Simulation summary

The band of the symmetric Ge-H stretch of GeH3 bonded to Ge (one mode per cell) at the reacting site after the step Ge2H6(g) → GeH3* + GeH3* (at the two atoms of one dimer (bare Si and bare Ge)) on otherwise H-covered Si(001)-2×1 (2.4 nm² cell) was studied in r²SCAN+rVV10 (remark: the product may have lower forms), where its bond length averaged over the stretching bonds equals 1.530 Å and its Cartesian interatomic force constant along the bond equals 15.7 eV/Å².

The etch step *YF3 + *O + HF(g) + H2O(g) → *YF3-F + *O-H + H2O(g) (HF splitting its H-F bond over YF3 and O, with H2O as the proton's relay) on fluorinated cubic bixbyite Y2O3(111) with F density 9.3 nm⁻² (1.94 nm² cell) was studied in r²SCAN+rVV10 (remark: not checked against measurements; a better way to the gas may need less; the surface has many forms, and lower ones may exist), where its overall Ea (max. rise from any state to a later one, incl. desorption) equals 1.31 eV.

Within r2SCAN meta-GGA, ordered Si-for-N substitution (1 per 8 N sites) in TiN (space group No. 225) (neutral Ti8N7Si cell of symmetry Fm-3m, in tension along [100], other stresses relaxed) is found to have a ΔV/V0 at 1% tensile strain of 0.6 %, a ΔV/V0 at 2.5% tensile strain of 1.6 %, a ΔV/V0 at 5% tensile strain of 3.3 %, a ΔV/V0 at 7.5% tensile strain of 4.9 %, a ΔV/V0 at 10% tensile strain of 6.6 % and a ΔV/V0 at 12.5% tensile strain of 8.4 %.

2H-MoTe2 (space group P63/mmc) doped with 1.6×10²¹ cm⁻³ vanadium occupying 12.5% of the molybdenum sites (bulk layered crystal, periodic array of neutral dopants, at the undoped r2SCAN+rVV10 lattice, no spin-orbit coupling) was studied in TASK on r²SCAN+rVV10 geometries (remark: not checked against measurements; its carriers are neither clearly free nor bound; the valence band edge is ill-defined), where its doping-induced energy shift of the lowest VBM sublevel, minority spin equals -0.417 eV, its spectral weight of the lowest minority-spin level formed by the splitting of the top of the valence band equals 25 %, its shift of the second-lowest minority-spin VBM-derived level upon doping equals 0.305 eV and its spectral weight of the second-lowest minority-spin level derived from the valence-band edge equals 70 %.

A pair made of Si-site vanadium and Si-site Ga in 4H-SiC (on the hexagonal site of Si and the quasi-cubic site of Si, net spin 1 μB at charge -1 and 2 μB at charge -2) was studied in HSE06 hybrid DFT (remark: the pair isn't bound at some charges), where its configuration coordinate displacement ΔQ for the -1/-2 transition equals 0.66 amu^½ Å and its largest shift in atomic position between the relaxed -1 and -2 charge states equals 0.07 Å.

NH4⁺-assisted cleavage by F⁻ of the Si–N bond in a Si(CH2SiH3)(OH)2-NHSiH3 cluster representing SiCN in water (3 further explicit waters, etchant at 1 mol/L, its parts already together, associative path) was studied in r²SCAN-D4/SMD//B3LYP-D4 (remark: this method missed its lab check), where its Gibbs free energy of the product complex relative to the separated reactants at 25 °C equals -16.1 kJ/mol.

Within r²SCAN+rVV10, the reaction In(CH3)2* + H* → InCH3* + CH4(g) (elimination from an adsorbed fragment; the group's CH3 leaves with the other site's H) at two bonded surface atoms (In-H and N-In(CH3)2) on otherwise unpassivated InN(10-10) surface (1.61 nm² cell) (remark: the surface rearranged as it relaxed) is found to have a ΔZPE‡ from the initial state of the path of -0.06 eV.

Within PBEsol on HSE06 geometries, Ge on Al's site next to S on N's site in wurtzite AlN (space group P63mc) (charge -1, spin 1/2, about Cs symmetry, nucleus: Al with 4 N at 1.86 to 1.91 Å, 4.79 Å from the atom with the most spin, mean of 3 alike) is found to have a spin-up minus spin-down electron count in the atom's Voronoi cell of 0.006 electrons.

Sb diffusing by the vacancy mechanism in Re (space group No. 194) (on Re's site, paired with a vacancy of Re) was studied in r2SCAN meta-GGA (remark: not checked against measurements), where its Em along [001] equals 2.06 eV, its upper bound on the 3D migration barrier equals 2.09 eV, its highest transition-state energy among the impurity hops, referenced to the ground-state impurity–vacancy complex equals 1.02 eV and its impurity–vacancy binding energy (positive if attractive) equals 0.62 eV.

Within r²SCAN + one-dimensional multiphonon theory with HSE06 coupling, a pair made of a vacancy on the N sublattice and Ga-site Fe in hexagonal GaN (net spin 4 μB at charge +2 and 5 μB at charge +1) (remark: other routes probably dominate; such values missed their lab check badly, and real capture can be far faster) is found to have a direct multiphonon electron capture cross-section at 300 K, charge state +2 of 2.7e-18 cm².

Within r²SCAN molecular dynamics, one impact of a neutral 5 eV Cl atom on adsorbate-free monoclinic HfO2(-111) (incident along the normal, on a line that passes 0.80 Å from O 1.2 Å below the top and 1.59 Å from Hf 1.2 Å below the top, slab at 0 K, depths below the host's highest atom, negative above it) (remark: the total energy wasn't well conserved; one trajectory, not a mean) is found to have a potential energy gained by the system at time 83.7 fs of 1.84 eV, a potential energy gained by the system at time 104.7 fs of 1.84 eV, a potential energy gained by the system at time 146.4 fs of 1.26 eV, a potential energy gained by the system at time 211.6 fs of 1.37 eV, a potential energy gained by the system at time 322.6 fs of 1.92 eV and a potential energy gained by the system at time 406.6 fs of 1.34 eV.

Within binary-encounter-Bethe (BEB) theory on G0W0 levels//ωB97X-D3(BJ), gaseous GaCl(NMe2) (name: chloro(dimethylamido)gallium) (remark: this method missed its lab check) is found to have a maximum total electron-impact ionization cross section of 15.1 Å².

the step HCOOH* → HCOO* + H* on TMM-precovered Ru(10-15) (2.2 TMM/nm²) (1.35 nm² cell, tmm: trimethylenemethane) was studied in harmonic transition-state theory on rev-vdW-DF2 (remark: this method missed its lab check on clean surfaces' barriers; the layer has a lower arrangement that the search missed; the barrier may be too high, as the path starts above the reactants' lowest state; counts from the reactant's rearranged layer; the top may be too high, as its layer is in a higher form than the reactant's; the search may have missed a lower arrangement of the layer; any barrier to entering the layer is left out), where its log₁₀ of the reaction probability per gas-surface collision at 300 °C, without blocking by the layer equals 0.0.

The etch step (*Ge)SiH2F + HF(g) + H2O(g) → *GeH + H2O(g) + SiH2F2(g) (HF breaking the last Si-Ge back bond, with H2O as the proton's relay) on (111)-oriented germanium in which every top surface atom carries one H atom (1.25 nm² cell) was studied in RPBE//r²SCAN+rVV10 (remark: r2SCAN+rVV10 missed its lab check on barriers), where its energy barrier from the adsorbed reactants to the transition state equals 0.84 eV, its energy of the transition state with respect to the infinitely separated reactants equals 0.64 eV and its ΔE‡_rev (adsorbed products → TS) equals 1.67 eV.

The ligand transfer F* + AlCl3 → Cl* + AlFCl2, which hands Cl to a top Li atom (originally bonded to 5 F) on (100) LiF surface (1.18 nm² cell) was studied in RPBE//r²SCAN+rVV10 (remark: not checked against measurements), where its adsorption energy of the unreacted molecule (negative = exothermic) equals -0.93 eV, its energy of the separated products relative to the separated reactants equals 0.24 eV, its reaction energy from the separated reactants to the adsorbed products, before desorption equals -0.57 eV and its product desorption energy equals 0.80 eV.

Within DFT (PBEsol), H at the Σ3 (111)[1-10] symmetric tilt grain boundary in fcc Al (one solute atom per 0.83 nm²) (remark: the same calculation in r2SCAN missed its lab check) is found to have an impurity segregation energy at the preferred site with respect to an interstitial position in bulk Al (negative = exothermic) of -0.05 eV.

N on Se's site in zinc-blende ZnSe (space group F-43m) (charge -1, atom: Zn with 1 N at 1.96 Å and 3 Se at 2.55 Å, 2.0 Å from the defect) was studied in r2SCAN meta-GGA, where its Zn Bader charge q (ground state) equals 0.92 e and its shift in the QTAIM atomic charge of Zn from its value in the defect-free crystal equals 0.11 e.

Within ωB97M-V/SMD//B3LYP-D4, Si-Si bond cleavage in SiF3-SiH2F (a cluster model of silicon) by F⁻ in aqueous solution (3 further explicit waters, etchant at 1 mol/L, an alternative to the lowest path found, associative path) (remark: this method missed its lab check; rough, as a constrained structure stands in for a saddle) is found to have a largest free energy barrier at 25 °C measured from the reactants or any preceding minimum of 78.3 kJ/mol.

Within r²SCAN+rVV10, Zn_4 on single-layer MoSe2 (lowest heaped or upright form) is found to have a minimum intra-cluster Zn-Zn bond length of 2.58 Å, a shortest adsorbate–Se(surface) distance of 2.95 Å, a Q_Bader of the cluster of 0.22 e, a net Hirshfeld spin moment of the cluster of 0.0 μ_B and a metal–support adhesion energy of the whole cluster, with the free cluster held in its adsorbed shape (positive if bound) of 0.62 eV.

Within RPBE-D3//r²SCAN+rVV10, AlEt3 adsorbed on Si0.5Ge0.5(100)-(2×1), with one Cl on each dimer atom (coverage 0.82 per nm², intact) (remark: not checked against measurements; one random arrangement of the alloy; counts from the monomer, though the vapour can be largely dimers; at best metastable, as a reacted form is lower in r2SCAN+rVV10) is found to have a binding energy to the surface (negative if bound) of -0.50 eV.

Within harmonic transition-state theory on rev-vdW-DF2, the reaction Co(tmeda)Cl2* → Co(CH3N(CH2)CH2CH2N(CH3)CH3)Cl2* + H* on Si-terminated CoSi2(111) precovered with 8.1 Cl per nm² (1.49 nm² cell, tmeda: tetramethylethylenediamine) (remark: this method missed its lab check on clean surfaces' barriers; the surface itself rearranges; the barrier may be far too high, as the path may not begin at the reactant's lowest pose; may be too fast, as any rise to the separated fragments isn't counted) is found to have a log10 k_fwd (s⁻¹) at 200 °C of -12.9, a log10 k_fwd (s⁻¹) at 300 °C of -8.7 and a log10 k_fwd (s⁻¹) at 400 °C of -5.7.

interstitial O near the interface of amorphous Al2O3 on amorphous In3GaZn2O8 (5.0 Å into the amorphous Al2O3 from interface 2, bonded to 2 Al + 1 O at charge 0, bonded to 3 Al at charge -2, Fermi level at the VBM of amorphous In3GaZn2O8, against O2 molecules) was studied in r2SCAN meta-GGA (remark: one site in one model; not checked against measurements), where its defect formation energy in charge state 0 equals 0.96 eV.

Within RPBE, an unsaturated Ge bond with Ge_2Si back-bonds near the SiO2/Si0.25Ge0.75(001) interface, Si0.25Ge0.75 being strain-free (0.5 Å into the Si0.25Ge0.75 from interface 2, total charge 0, reaction: Ge-H + HF → Ge-F + H2) (remark: one path at one site in one model; the products have a lower arrangement; not checked against measurements) is found to have a barrier height for the reverse reaction of 0.90 eV and a reaction energy (negative = exothermic) of 0.59 eV.

4H-SiC (P63mc) with Zn on 2.78% of the Si sites (1.3×10²¹ cm⁻³) (periodic array of neutral dopants, site beside 4 C (hexagonal), at the undoped r2SCAN lattice, site symmetry 3m, no spin-orbit coupling) was studied in TASK on r²SCAN geometries (remark: not checked against measurements; another form is close in energy, and other methods may prefer it; its carriers are neither clearly free nor bound), where its total magnetic moment per dopant equals 1.91 μ_B, its local spin moment m_Zn equals 0.18 μ_B and its spin magnetic moment on the atoms coordinating Zn equals 0.68 μ_B.

gaseous SeMe(OSiMe3) (name: methyl(trimethylsiloxo)selenium) was studied in ωB97X-D3(BJ), where its zero-point vibrational energy (ZPVE) equals 4.186 eV.

Ag-site Hf impurity at the edge dislocation (b = 1/2⟨110⟩) in Ag (space group No. 225) (Burgers vector 1/2⟨110⟩, line along ⟨112⟩, glide plane (111), one defect per 9.9 Å of line) was studied in r²SCAN on PBEsol geometries (remark: this method missed its lab check), where its Eb to the dislocation, positive if attractive equals 0.05 eV.

An N atom (bonded to 2 C and Si, and to Zr of the surface; one of 2 alike) of intact adsorbed SiH(NMe2)3 on clean monoclinic ZrO2(-111) slab (coverage 0.75 per nm²) was studied in PBEsol ΔSCF on r²SCAN+rVV10 geometries (remark: its lab check passed, but had no case like this), where its N 1s core ionization energy (relative to the vacuum level of the surface with no adsorbate, calibrated using one experimental peak) equals 403.12 eV.

Within r²SCAN ΔSCF, a hydroxyl's O at interstitial H (charge +1) in amorphous-phase InGaZnO4 (remark: a learned potential made the glass; some sites aren't minima in HSE06; some sites include a lasting rearrangement of the glass) is found to have a 1σ scatter in ΔEB(O 1s) over 66 sites of 0.44 eV.

the aqueous cleavage of the Si-H bond of SiH2(NH2)-H (a cluster model of hydrogen-rich nitride or polysilazane) by HF2⁻ (3 further explicit waters, etchant at 1 mol/L, associative path) was studied in DLPNO-CCSD(T)/CBS//B3LYP-D4 plus ωB97M-V/SMD solvation (remark: this method missed its lab check; probably overstates the barrier, as another protonated group would leave first), where its largest free energy barrier at 25 °C measured from the reactants or any preceding minimum equals 71.5 kJ/mol and its log10 of the Eyring rate constant per bond (s⁻¹) at 25 °C and 1 M etchant equals 0.3.

the gas-phase ligand exchange InHCl2 + SiH4 → InH2Cl + SiH3Cl was studied in PW6B95-D3(BJ)//ωB97X-D3(BJ) (remark: not checked against measurements), where its ΔrH(298 K) equals 22.3 kJ/mol.

Within HSE06 hybrid DFT, Cl on O's site in amorphous In-Ga-Zn oxide (In:Ga:Zn = 2:1:2) (at an O site originally bonded to Zn at 1.88 Å, Ga at 2.07 Å, In at 2.16 Å, In at 2.34 Å) (remark: a learned potential made the glass; not checked against measurements; one site in one model; includes a lasting rearrangement of the glass) is found to have a Fermi level, counted upwards from the conduction band minimum, at which the ion takes two electrons and parts into a neutral O vacancy and a distant ion (charge +1) of 0.79 eV.

Within r²SCAN on r²SCAN+rVV10 geometries, an m-HfO2 (001) slab in vacuum (P21/c, 6 cation layers) (2×1 cell, bare, doped with 1 Zr for Hf per 53 Å² cell, dopants in the outermost cation layer) (remark: not checked against measurements) is found to have a solution energy (taking up monoclinic ZrO2 and giving off monoclinic HfO2) of -0.176 eV per Zr and a doping-induced change in the vacuum level difference (dopant-side surface minus opposite surface) of -0.07 eV.